Ag$_{3}$RuLa$_{4}$ [#25] was studied in HSE06 hybrid DFT, where its volume equals 27.9 Å³ per atom. Sn$_{3}$SeTe$_{2}$ [#164] was studied in PET-OMAD-S (machine-learned potential), where its volume equals 29.3 Å³ per atom.